DFT results

formula & space group & system & functional & result \\
\hline
trigonal Ta4 W5 & P-3m1, no. 164 & (10-10) slab, 15.7 Å thick & r2SCAN & surface energy 3.54 J/m2 \\
Rh2Al3 & P-3m1 & - & HISS & D(E) averaged from about 0.2 eV below to about 0.2 eV above EF 0.475 states/eV per atom \\